ZrCoBC (space group P4/nmm) by PBEsol -> ΔH<sub>f</sub> -0.69 eV/atom
InAlP2 (space group I-42d), Cd substituting for In, 1 in 8 by r2SCAN -> a-axis length 5.670 Å, cell parameter along the c axis 11.38 Å, average distance from the dopant site to its 4 nearest neighbors 2.568 Å, relative change in volume per atom -0.010 %
tantalum niobium molybdenum arsenide (TaNb<sub>2</sub>MoAs<sub>4</sub>) (space group P1, #1) by HSE06 -> cell volume per atom 16.8 Å^3/atom
Pd<sub>3</sub>AgCu<sub>2</sub> intermetallic (space group P4/mmm, #123), neutral H<sub>i</sub> center, vs. pure elements, 24 atoms/cell by optB86b-vdW (remark: doubtful: it includes the strain energy of another functional's geometry) -> defect formation energy -0.06 eV
U2PN2 (space group P-3m1), (10-11) surface, 8.7 Å film by PBEsol -> ⟨d<sub>NN</sub>⟩ 2.263 Å, film thickness measured between the outermost atomic centers 7.684 Å, shortest interatomic distance d<sub>min</sub> 2.067 Å
NaNiO<sub>6</sub>I(11-20) slab (space group P312, #149), 9.9 Å thick film by HSE06 -> ⟨d<sub>NN</sub>⟩ 1.874 Å, film thickness measured between the outermost atomic centers 10.29 Å, shortest interatomic distance d<sub>min</sub> 1.744 Å
La4Ga2Al (space group R-3m), (10-11) surface, 4.4 Å film by PBEsol -> surface energy γ 0.95 J m-2
Sr8TeSe3H8 (space group C2/m) by DD-RSH-CAM -> calculated E<sub>gap</sub> 3.27 eV
In7P2As4Sb (space group Cm), Pb substituting for In (site 7 of 7), 1 in 21 by r2SCAN+SOC (remark: doubtful: it includes the strain energy of another functional's geometry) -> substitution energy E<sub>sub</sub> 1.47 eV
niobium nitride (Nb<sub>3</sub>N<sub>2</sub>) (space group R-3c, #167) by r2SCAN -> a-axis length 5.262 Å, cell parameter along the c axis 15.55 Å, crystal density 8.196 g/cm³, ⟨d<sub>NN</sub>⟩ 2.139 Å, shortest interatomic distance d<sub>min</sub> 2.139 Å
AgBi3O4Br2 (space group Amm2) by DD-r2SCANH -> calculated largest energy gap near the Fermi level 3.529 eV, calculated HOMO-LUMO gap 3.529 eV
Y4SeS2 (space group R-3m) by HSE06 -> calculated E<sub>gap</sub> 0.00 eV